Q: What does DFT (PBEsol) give for Sn$_2$Pb$_2$SSe$_3$ (space group P3m1, #156) (at 4.5 GPa) (remark: doubtful: the gap is so narrow that the bands may be inverted)?
A: The conduction-band effective mass is 0.14 mₑ.

Task: estimate the HSE06+D3 result for C$_{13}$H$_6$F$_3$I$_2$N (space group P2$_1$2$_1$2$_1$, #19) (at 4 GPa).
Answer: conduction-band effective mass 2.90 mₑ

Task: estimate the rVV10 result for C$_{28}$H$_{16}$N$_2$ (space group C2/c, #15) (remark: doubtful: the cell isn't fully relaxed).
Answer: conduction-band effective mass 3.79 mₑ

Q: What does AM05 give for B2 SrS (at 1.5 GPa)?
A: The conduction-band effective mass is 0.33 mₑ.

Q: What does HSE06 hybrid DFT give for WO3 (space group Pm-3m) (at 20 GPa) (remark: doubtful)?
A: The conduction-band effective mass is 0.26 mₑ.
Experiment gives WO3 (P21/c) at ambient pressure an electron mass of 0.9 m_e (298 K, approximate value).

Task: estimate the r2SCAN+rVV10 result for Pb2ZrTiO6 (space group Pmm2) (+1.5% biaxial strain in the (001) plane) (remark: doubtful).
Answer: conduction-band effective mass 1.13 mₑ

Task: estimate the DFT (PBEsol) result for TiWO$_5$ (space group Pmc2$_1$, #26) (+0.75% uniaxial strain along [100]).
Answer: conduction-band effective mass 1.01 mₑ

Task: estimate the r2SCAN meta-GGA result for Pb6SSeTe4 (space group Cm) (remark: doubtful).
Answer: conduction-band effective mass 0.17 mₑ